DFT results

We ran Meep, on r2SCAN with the gap of HSE06 on Al2MgGeN4 (space group Pmn21) and found that its efficiency of one zone of a flat lens at a wavelength of 365 nm is 67 %.
We ran Meep, on r2SCAN with the gap of HSE06 on Hf3Sr2O8 (space group P-1) and found that its efficiency of one zone of a flat lens at a wavelength of 365 nm is 57 %.
When Ga2SiSe (space group I-42d) is calculated with Meep, on r2SCAN with the gap of HSE06, the efficiency of one zone of a flat lens at a wavelength of 365 nm is 11.2 %.
When Ti2Sc2O7 (space group Fd-3m) (gap: HSE06, wavelength: 365, pitch: 164, height: 292) is calculated with an index that was given by hand (remark: with an index that was given by hand), the efficiency of one zone of a flat lens at a wavelength of 365 nm is 76 %, the 365 nm refractive index (RI) of the film is 2.31 and the k_film(365 nm) is 0.00.
When Ti2La2O7 (space group C2/m) is calculated with Meep, on r2SCAN with the gap of HSE06, the efficiency of one zone of a flat lens at a wavelength of 365 nm is 54.4 %.
When LaB3O6 (space group C2/c) (gap: own, wavelength: 365, pitch: 164, height: 292) is calculated with Meep, on r2SCAN, the efficiency of one zone of a flat lens at a wavelength of 365 nm is 39.7 %.